{"formula": "Sr8H8Br7Cl", "sg": "P4mm", "case": "far pair", "xc": "r2SCAN", "minimum Cl–Cl separation [Å]": 7.292}
{"formula": "Se8Cl", "sg": "C2", "case": "two widely spaced dopants", "xc": "PBE", "minimum Cl–Cl separation [Å]": 4.746}
{"formula": "Zn9Te8Cl", "sg": "Cm", "case": "close pair", "xc": "PBEsol", "minimum Cl–Cl separation [Å]": 5.763}